With r2SCAN, we obtain for SnInPd5 [No. 123] an unscreened plasma frequency of 5.27 eV, an rms band velocity at the Fermi level of 8.49 ×10⁵ m/s, a ρ_0 × λ of 15.7 ×10⁻¹⁶ Ω m², a smallest principal plasma frequency of 5.07 eV, a maximum plasma energy ħω_p of 5.64 eV and a figure of merit ρλ along the optimal transport axis of 13.9 ×10⁻¹⁶ Ω m².
With r2SCAN, we obtain for Mg4CaGe2 [No. 136] an elastic stiffness constant C11 of 94.6 GPa, an elastic stiffness constant C12 of 24.6 GPa, an elastic stiffness constant C13 of 26.7 GPa, an elastic stiffness constant C33 of 110 GPa, an elastic stiffness constant C44 of 34.5 GPa and an elastic stiffness constant C66 of 26.0 GPa.
Calculations on AuAsOSe [No. 4] with HSE06 yield a calculated minimum vertical gap between the valence and conduction bands of 2.68 eV, a calculated band gap with SOC of 2.45 eV and a calculated direct gap E_g,dir with spin-orbit coupling included of 2.59 eV.
With r2SCAN, we obtain for Mg2Sc6N [No. 225] an imaginary part of the dielectric constant due to interband transitions at 3 eV of 9.2 and an imaginary part of the dielectric constant due to interband transitions at 5 eV of 8.2.
Calculations on strontium tetrafluoroborate [No. 164] with r²SCAN+rVV10 (remark: elastically unstable) yield a mass density of 3.17 g/cm^3.
Calculations on BiPd8Sr3 [No. 160] with r2SCAN yield a real part of the dielectric function at 633 nm of -1.3 and an imaginary dielectric function ε_2(633 nm) of 19.
With r²SCAN+rVV10, we obtain for K2AsS3 [No. 12] a formation energy per atom of -0.9 eV atom⁻¹.
With r²SCAN+U, we obtain for Li4MnNbW2O12 [P1] an average Bader charge of Li of 0.91 e, an average Bader charge of Mn of 1.90 e, an average Bader charge of Nb of 2.87 e, an average Bader charge of W of 3.20 e and an average Bader charge of O of -1.23 e.
With r2SCAN, we obtain for alumina [No. 14] an Al–O nearest-neighbor distance of 1.75 Å.
Calculations on LuBiO4 [I41/a] with r2SCAN yield a V_zz at the Lu nucleus of 2.20 ×10²¹ V/m², an asymmetry parameter η of the Lu EFG tensor of 0.00, an absolute value of the nuclear quadrupole coupling constant of lutetium of 185 MHz, a highest zero-field quadrupole resonance frequency of the Lu nuclei of 39.7 MHz, a V_zz at the Bi nucleus of 19.0 ×10²¹ V/m² and an asymmetry parameter η of the Bi EFG tensor of 0.00.
Calculations on AcLiOBr2 [No. 129] with r2SCAN yield a hull distance of 33 meV atom⁻¹, a cohesive energy of 4.77 eV atom⁻¹, a mass density of 5.78 g/cm^3 and a DFT+SOC formation energy of -2.644 eV atom⁻¹.
Calculations on BaMg4Pd [Pmma] with r2SCAN yield a V_zz at the Ba nucleus of -3.75 ×10²¹ V/m², an asymmetry parameter η of the Ba EFG tensor of 0.31, an absolute value of the nuclear quadrupole coupling constant of barium of 21.4 MHz, a highest zero-field quadrupole resonance frequency of the Ba nuclei of 10.9 MHz, a V_zz at the Pd nucleus of 4.16 ×10²¹ V/m² and an asymmetry parameter η of the Pd EFG tensor of 0.91.
With r²SCAN+U, we obtain for CrIn2SrF8 [No. 2] a pressure coefficient of the band gap dE_g/dP of 69.9 meV/GPa, a calculated band gap volume deformation potential of -2.17 eV, a calculated hydrostatic deformation potential of the lowest direct gap (dE/d ln V) of -2.17 eV, a volume dependence of the magnetic moment, ∂ln m/∂ln V of 0.00 and a bulk modulus B of 31.0 GPa.
Calculations on ScTm2Rb3Te6 [No. 12] with HSE06 (remark: 4f levels left out) yield a calculated minimum vertical gap between the valence and conduction bands of 2.50 eV.
Calculations on SnPd3Sc [No. 63] with r2SCAN yield a CIELAB lightness L* of 73, an a* (CIELAB colour) of 2, a CIELAB yellow-blue coordinate b* of 3 and a CIELAB chroma C* of 3.
With r²SCAN+rVV10, we obtain for KLiNpTe3 [P21/m] an atomic volume of 34 Å³/atom.
With r2SCAN, we obtain for V5Ga5Al2 [C2/m] a V_zz at the Al nucleus of 2.80 ×10²¹ V/m², an asymmetry parameter η of the Al EFG tensor of 0.96, an absolute value of the nuclear quadrupole coupling constant of aluminum of 9.91 MHz and a highest zero-field quadrupole resonance frequency of the Al nuclei of 2.64 MHz.
Calculations on Au2Rh2Sr3Ge4 [No. 71] with r2SCAN yield an average Bader charge of Sr of 1.42 e, an average Bader charge of Rh of -0.62 e, an average Bader charge of Au of -1.03 e and an average Bader charge of Ge of -0.24 e.
Calculations on Cd5(BO3)3Cl [Cm] with r2SCAN yield a m_e* (14° from a*) of 0.35 mₑ, an effective electron mass in the b direction of 0.38 mₑ and a m_e* (14° from [001]) of 0.41 mₑ.
With r²SCAN+U, we obtain for AuNiCuO4 [No. 74] an occupation n_2p per O atom of 5.0 and an O 2p-band center vs. E_F (occupied states) of -4.32 eV.
Calculations on the 151Eu Mössbauer spectrum of Ba2EuB6O12 [R-3] with r2SCAN yield a Eu isomer shift relative to EuF3 of -13.6 mm/s, a quadrupole coupling eQV_zz at the Eu site of -22.40 mm/s, a V_zz at the Eu nucleus of -17.8 ×10²¹ V/m² and an asymmetry parameter η of the Eu EFG tensor of 0.00.
With r2SCAN, we obtain for La2Zn2Ge3 [Cmcm] a formation energy per atom of -0.6 eV atom⁻¹.
With r2SCAN, we obtain for Sc5S6 [C2/m] a modulus of elasticity in shear of 59.7 GPa, an elastic modulus (E) of 146 GPa, a Poisson ratio of 0.22, a mass density of 3.31 g/cm^3, a bulk modulus B of 86.6 GPa and a universal anisotropy index (5G_V/G_R + K_V/K_R − 6) of 0.48.
With r²SCAN+U, we obtain for SnNpNaBr6 [No. 163] an atomic volume of 34 Å³/atom.
Calculations on LaY2Mg6 [P6/mmm] with r2SCAN yield a mean La Bader volume of 32.5 Å^3, a mean Y Bader volume of 25.2 Å^3 and a mean Mg Bader volume of 22.8 Å^3.
Calculations on Y2Sc3 [R-3m] with r2SCAN yield a 400–700 nm absorption cross section per volume of a sphere in water in the small-particle limit of 22 μm²/μm³ and a 700–1350 nm absorption cross section per volume of a sphere in water in the small-particle limit of 6.7 μm²/μm³.
With r2SCAN, we obtain for Ti2NiAg2S6 [No. 162] a mean Ag Bader volume of 18.2 Å^3, a mean Ni Bader volume of 10.2 Å^3, a mean Ti Bader volume of 8.8 Å^3 and a mean S Bader volume of 23.1 Å^3.
With r2SCAN, we obtain for Sn2ZnAgBa [No. 119] a N(E_F) of 0.32 per eV per atom.
With r2SCAN, we obtain for Ta2GaB [P63/mmc] a bulk modulus B of 187 GPa.
With r2SCAN, we obtain for Ba2Ti2Fe2As4O [I4/mmm] an absolute value of the nuclear quadrupole coupling constant of oxygen of 0.401 MHz and a highest zero-field quadrupole resonance frequency of the O nuclei of 0.120 MHz.
With r²SCAN+rVV10, we obtain for C14H10O4N2 [No. 2] an elastic stiffness constant C44 of 56.2 GPa, an elastic stiffness constant C55 of 16.3 GPa, an elastic stiffness constant C66 of 13.2 GPa, an elastic stiffness constant C14 of 6.9 GPa, an elastic stiffness constant C15 of 3.6 GPa and an elastic stiffness constant C16 of 2.0 GPa.
Calculations on CaMgPdAg [F-43m] with r2SCAN yield an imaginary part of the dielectric constant due to interband transitions at 0.5 eV of 109, an imaginary part of the dielectric constant due to interband transitions at 0.75 eV of 65, an imaginary part of the dielectric constant due to interband transitions at 1 eV of 21, an imaginary part of the dielectric constant due to interband transitions at 1.25 eV of 9.3, an imaginary part of the dielectric constant due to interband transitions at 1.5 eV of 5.1 and an imaginary part of the dielectric constant due to interband transitions at 2 eV of 1.9.